Calculations on HfMoSi [Pnma] with DFT (PBEsol) yield an a of 6.902 Å, a b-axis lattice constant of 3.455 Å, a lattice constant c of 8.136 Å, a crystal density of 10.36 g/cm^3, an average distance from each atom to its closest neighbor of 2.566 Å and a minimum first-shell coordination distance d_min of Hf of 2.709 Å. Calculations on Pb4SSeTe2 [C2] with hybrid DFT (HSE06) (remark: doubtful: it includes the strain energy of another functional's geometry) yield a ΔE vs. Pmm2 order of 2.658 meV/atom. With DFT-LDA, we obtain for Sn2CdMgO4 [P4mm] an effective mass of electrons of 0.44 m0. With HSE06@PBE, we obtain for Ta2O5 [Pmm2] (+3% biaxial strain in the (100) plane) a theoretical band gap of 3.67 eV. Experimentally, unstrained Ta2O5 (phase not stated) has a band gap of 4.0 eV. Calculations on MgCd4S3Te2 [I4mm] with MACE-MPA-0 (machine-learned potential) yield a formation energy per atom of -0.54 eV per atom. With DFT (PBE), we obtain for VTaLi2O6 [R3] (uniaxially strained by +2% along [0001]) an average transverse strain of -0.415 %. Calculations on CoZrAs [P-42m] with DFT (PBE) yield a formation energy per atom of -0.47 eV per atom. Calculations on chalcopyrite copper indium diselenide (under 1 GPa) with DFT (PBEsol) yield a relative change in volume ΔV/V0 of -1.489 %. Calculations on B2 nickel monosilicide [Pm-3m] with DFT (PBE) yield a D(E) averaged from about 0.2 eV below to about 0.2 eV above EF of 0.294 states/eV per atom and an average electron speed at the Fermi level of 6.963 10⁵ m/s. With vdW-DF-cx, we obtain for Al3As2Sb [P3m1] an effective mass of electrons of 0.10 m0. Calculations on cinnabar-type HgSe [P3221] with GW (G0W0 from PBE) yield a theoretical lowest direct band-gap energy E_dir of 1.196 eV. When HgSe (F-43m) is measured, the band gap is 0.0 eV (zero-gap material). Calculations on an ultrathin sheet of nickel chloride (NiCl2) with DFT-LDA yield a highest spin moment of any atom of 1.355 μ_B.